At the hybrid DFT (HSE06) level, CuAsTe (space group C2/c) shows a calculated least direct gap of 0.65 eV.
According to TASK, AuScO2 (space group R-3m) has a calculated excess of the least direct gap over the band gap in TASK of 0.33 eV.
According to strained cells' stresses (r²SCAN+rVV10), Tl2SiTe3 (space group P21/c) (temperature: 600, bands: hse06, carriers: electrons, doping: 19) has a longitudinal modulus, as AMSET was given it of 32 GPa.
At the r²SCAN+U level, KFePt2O6 (space group P-31m) (remark: the magnetic order is undecided) shows a magnetic moment of 0.50 μB/atom.
According to hybrid DFT (HSE06), SrCoN (space group P4/mmm) has a calculated band gap of 0.82 eV.
At the hybrid DFT (HSE06) level, defect chalcopyrite CdAl2Te4 shows a calculated least direct gap of 2.58 eV.
At the DFT (r2SCAN) level, KGaAs4 (space group Pnma) shows a volume of 25.8 Å³/atom.
At the r²SCAN+U level, Cu(IO3)2 (space group P2_1) shows a bulk modulus of 37 GPa.
At the hybrid DFT (HSE06) level, BaSrCu4O8 (space group Cmmm) shows a calculated least direct gap of 2.99 eV, a density of 4.82 g/cm³ and an energy above competing phases of 13 meV/atom.
According to a fit to the RPA's screening (on r²SCAN's bands), TaO2Br (space group P4/mmm) has an inverse range of the screening of 1.19 Å⁻¹.
At the DD-r²SCANH with spin-orbit coupling level, Ta2MoO8 (space group Cmm2) shows a calculated band gap of 3.11 eV.
According to DFT (r2SCAN), Ta6AuIn (space group F4132) has a bulk modulus of 196 GPa.
According to DFT (r2SCAN), Ta10Ga5GeC2 (space group Amm2) has a density of 13.80 g/cm³, an energy above competing phases of -2 meV/atom, a cohesive energy of 6.75 eV/atom and a states at Fermi level of 0.30 per eV per atom.
At the PBEsol, from the optical spectrum level, Li2MgGa (space group F-43m) (wavelength: 633, thickness: 10) shows a plasma energy of the free electrons of 6.32 eV.
According to DFT (r2SCAN), Li5Zn2Ni3In5O15 (space group Cmcm) has a bulk modulus of 126 GPa.
At the r²SCAN+rVV10 level, Y3C12P2 (space group R-3m) shows a volume of 12.6 Å³/atom.
According to Boltzmann equation in PET-MAD, on a structure that the potential relaxed and DFT didn't, Cu2Pa4O11 (space group C222_1) (temperature: 300) has a share of the lattice thermal conductivity that is tunnelling between modes at 300 K by the Boltzmann equation in a learned potential of 37.00 %, a share of the heat-carrying phonons' scattering that is by four-phonon collisions at 300 K by the Boltzmann equation in a learned potential of 10.4 %, a free path beyond which half of the heat is carried at 300 K by the Boltzmann equation in a learned potential of 10.6 nm, a lattice thermal conductivity along a at 300 K by the Boltzmann equation in a learned potential of 1.04 W/(m K), a lattice thermal conductivity along b at 300 K by the Boltzmann equation in a learned potential of 1.31 W/(m K) and a lattice thermal conductivity along c at 300 K by the Boltzmann equation in a learned potential of 1.25 W/(m K).
According to DFT (r2SCAN), Na3Sm4BiRh5Ta3O24 (space group P2_1/m) (remark: without LO-TO splitting) has a highest zone-center phonon of 924 cm-1.
At the DFT (r2SCAN) level, Na4Cl (space group R-3m) shows a volume of 33.0 Å³/atom.
According to Meep, on r²SCAN with the gap of HSE06, SrIn2S4 (space group Fddd) has a wire-grid extinction ratio at 193 nm of 36.1 dB and a wire-grid transmittance at 193 nm of 22 %.
At the DD-r²SCANH with spin-orbit coupling level, tetragonal PbTiO3 shows a calculated band gap of 3.40 eV.
At the r²SCAN+rVV10 level, Be5ZnAs2Se3 (space group C222_1) shows a formation energy of -0.57 eV/atom.
At the DFT (r2SCAN) level, Be2PdSe3 (space group P4_2/mmc) shows a density of 5.35 g/cm³, an energy above competing phases of 28 meV/atom and a cohesive energy of 3.94 eV/atom.
At the DFT-PBEsol level, Fe2Ni3Al (space group Cmmm) shows a phonon-limited resistivity at 300 K along the best direction of 6.98 μΩ cm, a mean spin polarisation of a current that phonons alone scatter of 56 %, a size of the mean spin polarisation of a current that phonons alone scatter of 56 % and a largest spin polarisation along any direction of a current that phonons alone scatter of 75 %.
According to hybrid DFT (HSE06), Cs2MgH2F2 (space group I4/mmm) has a calculated band gap of 4.65 eV.
At the DFT (r2SCAN) level, RuGa2Al (space group P42/mnm) shows a density of 6.37 g/cm³, an energy above competing phases of 84 meV/atom and a cohesive energy of 4.30 eV/atom.
According to hybrid DFT (HSE06), stannite Ag2ZnGeS4 has a calculated band gap of 1.72 eV. As measured, it has a band gap of 2.5 eV (tetragonal).
At the r²SCAN with the gap of HSE06, with independent particles level, Pb2MgWO6 (space group Pa-3) shows a film's extinction coefficient k at 193 nm of 1.60 and a film's refractive index n at 193 nm of 2.26.
At the r²SCAN+rVV10 level, the (101) surface of NaSr2SbO (space group P4/mmm) shows an ionization potential of 2.50 eV.
At the Boltzmann equation in r²SCAN level, Zn2PN3 (space group Cmc2_1) shows a share of the lattice thermal conductivity that is tunnelling between modes at 300 K by the Boltzmann equation in r2SCAN of 0.64 %, a ratio of the best direction's lattice thermal conductivity to the worst's at 300 K by the Boltzmann equation in r2SCAN of 1.25, a lattice thermal conductivity in its worst direction at 300 K by the Boltzmann equation in r2SCAN of 26.88 W/(m K), a mean width of the phonons, as a share of their frequency, at 300 K by the Boltzmann equation in r2SCAN of 1.06 % and a mean lattice thermal conductivity in r2SCAN at 300 K of 30.1 W/(m K).
At the DFT-PBEsol level, LiGaTi2O6 (space group C2/m) shows a density of 4.14 g/cm³ and an energy above competing phases of 82 meV/atom.
At the hybrid DFT (HSE06) level, LiCaTiTaO6 (space group R3) shows a calculated band gap of 4.74 eV.